Computed values

LDA (VWN) run on Ag2Pd2Al3 (Imm2) finished: calculated bandgap energy = 0.0 eV
DFT-HSE06 run on orthorhombic Mo3 Ni2 Ta1 (No. 42) finished: K_0 = 258 GPa
DFT-PBEsol run on tetragonal Cs1 In2 Nb1 Te4 (No. 121) (remark: doubtful) finished: mean electronic dielectric constant ε_∞ = 10.15, zero-frequency electronic refractive index (directional average) = 3.186
optB88-vdW run on rhombohedral ordered Ba₀.₈Ca₀.₂Se (No. 166) (remark: without LO-TO splitting) finished: top zone-centre optical mode = 213 cm⁻¹
DFT-r2SCAN run on monoclinic N1 Nb1 V2 (No. 12) finished: crystal density = 6.986 g/cm³, nearest-neighbor distance averaged over all atoms = 2.014 angstrom, unit-cell edge length a = 7.961 angstrom, unit-cell edge length b = 4.436 angstrom, c-axis lattice parameter = 2.830 angstrom, conventional-cell β = 96.60 deg
SevenNet-l3i5 (machine-learned potential) run on orthorhombic Al2 O6 Pb1 Sn1 (No. 38) finished: ω_max(Γ) of the simulation cell = 770.7 cm⁻¹
HSEsol+SOC run on monoclinic Li2 S3 Si1 (No. 9) finished: calculated bandgap energy = 4.1 eV
DFT-PBEsol run on orthorhombic ordered Ta₀.₂₅Nb₀.₇₅ (No. 63), constrained to the TaW₃ lattice finished: EPC constant λ = 1.041, 300 K electron mean free path = 3.308 nm
WC run on CuAu-ordered Ga₀.₅Al₀.₅N (No. 115) finished: atomic volume = 11 A^3/atom
PET-OMAD-S (machine-learned potential) run on In2TeS (Pmn21) finished: lowest ω_opt(Γ) (< 0 if imaginary) = 30.75 cm⁻¹
DFT-r2SCAN run on orthorhombic Cl3 K2 Tl1 (No. 71), ε_biax = +1.5% in the (100) plane, all other strains zero finished: lowest ω_opt(Γ) (< 0 if imaginary) = 43.17 cm⁻¹
PET-OMat-S (machine-learned potential) run on Ga3BSb4 (R3m) finished: ΔH_f = 0.1 eV/atom
HSEsol run on Sn2Si7Ge (Cm) finished: calculated bandgap energy = 0.7 eV
DFT-r2SCAN run on orthorhombic Ni1 P2 (No. 58) finished: crystal density = 4.883 g/cm³, nearest-neighbor distance averaged over all atoms = 2.201 angstrom, unit-cell edge length a = 4.364 angstrom, unit-cell edge length b = 5.444 angstrom, c-axis lattice parameter = 3.454 angstrom, average P-site bond length (4 nearest neighbors) = 2.239 angstrom; vs experiment: Ni1 P2 (phase not stated): density = 4.7 g/cm³ (synthesised at 65 kbar)
DFT-HSE06 run on monoclinic Lu2 O7 Ti2 (No. 12), uniaxially strained by -3% along [001] finished: unit-cell edge length a = 6.661 angstrom, unit-cell edge length b = 9.369 angstrom, c-axis lattice parameter = 5.059 angstrom, crystal density = 5.977 g/cm³, nearest-neighbor distance averaged over all atoms = 1.884 angstrom, shortest bond length from Lu to its first coordination sphere = 2.177 angstrom; vs experiment: unstrained Lu2 O7 Ti2 (Fd-3m): density = 7290 kg/m³
optPBE-vdW run on tetragonal Cu2 Ni1 (No. 139), uniaxially strained by -1.6% along [110] finished: density of states within about 0.2 eV of the Fermi energy = 0.678 states/eV per atom, average Fermi velocity = 4.433 10⁵ m/s, E_strained − E_unstrained = 0.767 meV atom⁻¹, axial stress under uniaxial loading (tensile positive) = -1.275 GPa
DFT-r2SCAN run on TaGe2 (I4/mmm) finished: lowest ω_opt(Γ) (< 0 if imaginary) = 163.5 cm⁻¹
PBEsol0 run on Mg3ZnSe2Te2 (R3m) finished: calculated minimum direct energy gap = 2.841 eV
DFT-PBEsol run on Mg2TiGeSe6 (R3) finished: ΔH_f = -0.8 eV/atom
DFT (LDA) run on trigonal Br2 Cl1 Tl3 (No. 164) finished: atomic volume = 32 A^3/atom
DFT-PBEsol run on LaTiRh2Zn (I-4m2), on the lattice of LaTiPt2Zn (remark: without LO-TO splitting) finished: top zone-centre optical mode = 231 cm⁻¹
PBEsol+U run on hexagonal Hf1 O1 Sc2 (No. 194) finished: atomic volume = 17 A^3/atom
DFT-r2SCAN run on AuCoSe2 (P63/mmc), on the lattice of AuCoS2 finished: lowest ω_opt(Γ) (< 0 if imaginary) = -29.57 cm⁻¹
DFT-PBEsol run on Mg2CdO3 (I4/mmm), on the lattice of Mg2ZnO3 finished: calculated bandgap energy = 1.5 eV